Au3 Ga1 Sr1 (No. 107) by DFT-r2SCAN -> ρ 11.2 g/cc
C1 Dy5 Ge3 (No. 193) by DFT-r2SCAN -> ρ 8.62 g/cc
Cd1 Cl6 Ir1 (No. 5) by r2SCAN+rVV10 (remark: elastically unstable) -> ρ 4.41 g/cc
Ca4Sn2N (I41/amd) by DFT-r2SCAN -> ρ 3.98 g/cc